Task: estimate the r2SCAN meta-GGA result for MoHf5N6 (C2/m, No. 12).
Answer: density 13.04 g/cm³, energy above competing phases 105 meV/atom, cohesive energy 7.16 eV/atom and states at Fermi level 0.37 per eV per atom

Q: What does r2SCAN meta-GGA give for the (312) surface of Nb6NiCu (Pm-3)?
A: The surface energy is 2.42 J/m².

Q: What does r²SCAN+U give for Ni3AgNaO8 (R-3m, No. 166)?
A: The energy of formation is -0.69 eV per atom.

Task: estimate the DFT (PBEsol) result for MnTa7Ti4 (P4/mmm, No. 123).
Answer: energy of formation 0.07 eV per atom